Computed values

With r²SCAN, we obtain for Fe15Si (#221) a mean Bader atomic volume of iron of 11.5 Å3 and a mean Bader atomic volume of silicon of 13.9 Å3. With r2SCAN+rVV10, we obtain for Tl5Rh2Cl12 (#12) a mean Bader atomic volume of thallium of 26.8 Å3, a mean Bader atomic volume of rhodium of 13.9 Å3 and a mean Bader atomic volume of chlorine of 26.6 Å3. With r²SCAN, we obtain for Au10Zn6Ga (#162) a mean Bader atomic volume of gold of 19.9 Å3, a mean Bader atomic volume of zinc of 11.3 Å3 and a mean Bader atomic volume of gallium of 13.4 Å3. With r²SCAN, we obtain for La2Ni5C3 (P4/mbm) a mean Bader atomic volume of lanthanum of 20.0 Å3, a mean Bader atomic volume of nickel of 13.5 Å3 and a mean Bader atomic volume of carbon of 10.1 Å3. With r2SCAN+rVV10, we obtain for Zr2AtBr5 (#38) a mean Bader atomic volume of zirconium of 14.3 Å3, a mean Bader atomic volume of astatine of 48.7 Å3 and a mean Bader atomic volume of bromine of 37.0 Å3. With r2SCAN+U+rVV10, we obtain for NaLiMn2Br6 (R3) a mean Bader atomic volume of sodium of 9.1 Å3, a mean Bader atomic volume of lithium of 3.9 Å3, a mean Bader atomic volume of manganese of 12.5 Å3 and a mean Bader atomic volume of bromine of 36.0 Å3. With r²SCAN, we obtain for NiPd2Cu3 (#123) a mean Bader atomic volume of nickel of 11.2 Å3, a mean Bader atomic volume of palladium of 15.5 Å3 and a mean Bader atomic volume of copper of 10.9 Å3. Calculations on Ti5Pd6Cu (#71) with r²SCAN yield a mean Bader atomic volume of titanium of 10.5 Å3, a mean Bader atomic volume of palladium of 19.1 Å3 and a mean Bader atomic volume of copper of 12.8 Å3. Calculations on KCu2Mg2V3O12 (C2/c) with r2SCAN+U yield a mean Bader atomic volume of potassium of 17.0 Å3, a mean Bader atomic volume of copper of 11.3 Å3, a mean Bader atomic volume of magnesium of 4.7 Å3, a mean Bader atomic volume of vanadium of 7.2 Å3 and a mean Bader atomic volume of oxygen of 14.6 Å3. With r²SCAN, we obtain for cesium cadmium nitrite (#146) a mean Bader atomic volume of cesium of 32.7 Å3, a mean Bader atomic volume of cadmium of 15.1 Å3, a mean Bader atomic volume of nitrogen of 9.3 Å3 and a mean Bader atomic volume of oxygen of 14.4 Å3. With r2SCAN+U, we obtain for InCr2VO6 (#146) a mean Bader atomic volume of indium of 11.5 Å3, a mean Bader atomic volume of chromium of 7.8 Å3, a mean Bader atomic volume of vanadium of 8.1 Å3 and a mean Bader atomic volume of oxygen of 11.7 Å3. With r²SCAN, we obtain for Ba2PdUO6 (#12) a mean Bader atomic volume of barium of 23.8 Å3, a mean Bader atomic volume of palladium of 16.9 Å3, a mean Bader atomic volume of uranium of 14.0 Å3 and a mean Bader atomic volume of oxygen of 13.9 Å3.